Within r2SCAN, an O atom (bonded to 3 In; 2.81 Å from the defect) at interstitial H (charge +1; as a hydroxyl; nearest metals Zn at 2.6 Å, In at 2.7 Å, Zn at 2.8 Å, In at 2.9 Å and In at 3.2 Å) in amorphous In-Zn oxide (In:Zn = 5:1) (remark: not checked against measurements; a learned potential made the glass; without the cell's charged background, about 0.2 eV higher per unit of positive charge; with the core hole its sign may differ) is found to have an O 1s BE shift (initial state only) vs. mean O BE of the defect-free film of -0.16 eV and an O 1s binding energy shift in the initial-state approximation, relative to the same atom without the defect of 0.17 eV. An O atom (bonded to 2 In and 2 Zn; 3.08 Å from the defect) at an O vacancy holding one H (charge +1; as H on metal; the missing O was bonded to 1 In, 1 Ga and 2 Zn; nearest metals Zn at 2.0 Å, Zn at 2.0 Å, In at 2.5 Å, Ga at 2.9 Å and Ga at 3.2 Å) in amorphous phase of In-Ga-Zn-O with 3:1:2 cation stoichiometry was studied in r2SCAN (remark: not checked against measurements; a learned potential made the glass; without the cell's charged background, about 0.2 eV higher per unit of positive charge; with the core hole its sign may differ), where its O 1s BE shift (initial state only) vs. mean O BE of the defect-free film equals 0.56 eV and its O 1s binding energy shift in the initial-state approximation, relative to the same atom without the defect equals -0.11 eV. Within r2SCAN, an O atom (bonded to 2 In and 2 Zn; 2.70 Å from the defect) at an O vacancy (charge 0; the missing O was bonded to 3 In and 1 Zn; nearest metals In at 2.0 Å, In at 2.0 Å, In at 2.7 Å, Zn at 2.7 Å and Zn at 2.9 Å) in amorphous In-Zn oxide (In:Zn = 1:3) (remark: not checked against measurements; a learned potential made the glass; it may ionize in a larger cell; with the core hole its sign may differ) is found to have an O 1s BE shift (initial state only) vs. mean O BE of the defect-free film of 0.38 eV and an O 1s binding energy shift in the initial-state approximation, relative to the same atom without the defect of 0.21 eV. An O atom (bonded to 1 In and 3 Zn; 3.92 Å from the defect) at interstitial H (charge +1; as a hydroxyl; nearest metals Zn at 2.4 Å, Zn at 2.6 Å, Zn at 2.6 Å, Zn at 2.6 Å and Zn at 2.7 Å) in a-In-Zn-O (cation ratio In:Zn = 1:2) was studied in r2SCAN (remark: not checked against measurements; a learned potential made the glass; the structure isn't a minimum in HSE06; without the cell's charged background, about 0.2 eV higher per unit of positive charge; with the core hole its sign may differ), where its O 1s BE shift (initial state only) vs. mean O BE of the defect-free film equals 0.13 eV and its O 1s binding energy shift in the initial-state approximation, relative to the same atom without the defect equals 0.09 eV. An O atom (bonded to 2 Ga and 1 Zn; 2.57 Å from the defect) at interstitial H (charge -1; as a hydroxyl; nearest metals Ga at 2.4 Å, Zn at 2.5 Å, Ga at 2.6 Å, Zn at 2.6 Å and Zn at 3.0 Å) in amorphous InGaZnO4 with a low mass density of 5.24 g cm⁻³ was studied in r2SCAN (remark: not checked against measurements; a learned potential made the glass; metals trap two of the electrons, and in HSE06 such forms are almost never as stable as charge +1; includes a lasting rearrangement of the glass; without the cell's charged background, about 0.2 eV higher per unit of positive charge; with the core hole its sign may differ), where its O 1s BE shift (initial state only) vs. mean O BE of the defect-free film equals 0.28 eV and its O 1s binding energy shift in the initial-state approximation, relative to the same atom without the defect equals 0.25 eV. Within r2SCAN, an O atom (bonded to 2 Ga and 2 Zn; 3.45 Å from the defect) at interstitial H (charge -1; as a hydroxyl; nearest metals Zn at 2.3 Å, Zn at 2.4 Å, Ga at 2.6 Å, Ga at 2.6 Å and Ga at 2.9 Å) in a-Ga-Zn-O (cation ratio Ga:Zn = 1:2) (remark: not checked against measurements; a learned potential made the glass; metals trap two of the electrons, and in HSE06 such forms are almost never as stable as charge +1; without the cell's charged background, about 0.2 eV higher per unit of positive charge; with the core hole its sign may differ) is found to have an O 1s BE shift (initial state only) vs. mean O BE of the defect-free film of -0.01 eV and an O 1s binding energy shift in the initial-state approximation, relative to the same atom without the defect of -0.22 eV. An O atom (bonded to 3 Ga; 3.29 Å from the defect) at an O vacancy holding one H (charge +1; as H on metal; the missing O was bonded to 3 Ga; nearest metals Ga at 1.8 Å, Ga at 1.9 Å, Ga at 2.4 Å, Ga at 3.3 Å and Ga at 3.6 Å) in amorphous Ga2O3 was studied in r2SCAN (remark: not checked against measurements; a learned potential made the glass; without the cell's charged background, about 0.2 eV higher per unit of positive charge; with the core hole its sign may differ), where its O 1s BE shift (initial state only) vs. mean O BE of the defect-free film equals 0.44 eV and its O 1s binding energy shift in the initial-state approximation, relative to the same atom without the defect equals 0.20 eV. Within r2SCAN, an O atom (bonded to 4 In; 3.90 Å from the defect) at an O vacancy holding two H (charge +2; as one H on metal and a hydroxyl; the missing O was bonded to 4 In; nearest metals In at 2.1 Å, In at 2.2 Å, In at 2.3 Å, In at 2.3 Å and In at 3.4 Å) in amorphous phase of In-Ga-Zn-O with 10:1:1 cation stoichiometry (remark: not checked against measurements; a learned potential made the glass; without the cell's charged background, about 0.2 eV higher per unit of positive charge; with the core hole its sign may differ) is found to have an O 1s BE shift (initial state only) vs. mean O BE of the defect-free film of 0.21 eV and an O 1s binding energy shift in the initial-state approximation, relative to the same atom without the defect of 0.12 eV. An O atom (bonded to 2 Ga and 1 Zn; to 2 Ga and 2 Zn without the defect; 2.92 Å from the defect) at an O vacancy holding one H (charge +1; as H on metal; the missing O was bonded to 2 Ga and 1 Zn; nearest metals Ga at 1.8 Å, Zn at 2.2 Å, Ga at 2.8 Å, Ga at 3.1 Å and Ga at 3.3 Å) in a-Ga-Zn-O (cation ratio Ga:Zn = 2:1) was studied in r2SCAN (remark: not checked against measurements; a learned potential made the glass; without the cell's charged background, about 0.2 eV higher per unit of positive charge; with the core hole its sign may differ), where its O 1s BE shift (initial state only) vs. mean O BE of the defect-free film equals -0.59 eV and its O 1s binding energy shift in the initial-state approximation, relative to the same atom without the defect equals -0.17 eV. An O atom (bonded to 3 Ga; 3.60 Å from the defect) at interstitial H (charge -1; as a hydroxyl; nearest metals Ga at 2.4 Å, In at 2.6 Å, Ga at 2.6 Å, In at 3.0 Å and Zn at 3.1 Å) in amorphous phase of In-Ga-Zn-O with 2:3:1 cation stoichiometry was studied in r2SCAN (remark: not checked against measurements; a learned potential made the glass; metals trap two of the electrons, and in HSE06 such forms are almost never as stable as charge +1; without the cell's charged background, about 0.2 eV higher per unit of positive charge; with the core hole its sign may differ), where its O 1s BE shift (initial state only) vs. mean O BE of the defect-free film equals -0.16 eV and its O 1s binding energy shift in the initial-state approximation, relative to the same atom without the defect equals -0.12 eV. Within r2SCAN, an O atom (bonded to 1 Ga and 2 Zn; to 1 In, 1 Ga and 2 Zn without the defect; 3.75 Å from the defect) at an O vacancy holding one H (charge -1; as H on metal; the missing O was bonded to 2 In and 2 Zn; nearest metals Zn at 2.0 Å, Zn at 2.1 Å, In at 2.1 Å, In at 2.3 Å and In at 3.7 Å) in amorphous In-Ga-Zn oxide (In:Ga:Zn = 5:1:6) (remark: not checked against measurements; a learned potential made the glass; metals trap two of the electrons, and in HSE06 such forms are almost never as stable as charge +1; includes a lasting rearrangement of the glass; without the cell's charged background, about 0.2 eV higher per unit of positive charge; with the core hole its sign may differ) is found to have an O 1s BE shift (initial state only) vs. mean O BE of the defect-free film of -0.04 eV and an O 1s binding energy shift in the initial-state approximation, relative to the same atom without the defect of -0.35 eV. Within r2SCAN, an O atom (bonded to 2 In and 1 Zn; 3.10 Å from the defect) at interstitial H (charge -1; as a hydroxyl; nearest metals Zn at 2.3 Å, In at 2.5 Å, Zn at 2.5 Å, In at 2.6 Å and Ga at 2.7 Å) in amorphous phase of In-Ga-Zn-O with 2:1:2 cation stoichiometry (remark: not checked against measurements; a learned potential made the glass; it may ionize in a larger cell; metals trap two of the electrons, and in HSE06 such forms are almost never as stable as charge +1; includes a lasting rearrangement of the glass; without the cell's charged background, about 0.2 eV higher per unit of positive charge; with the core hole its sign may differ) is found to have an O 1s BE shift (initial state only) vs. mean O BE of the defect-free film of -0.41 eV and an O 1s binding energy shift in the initial-state approximation, relative to the same atom without the defect of -0.18 eV.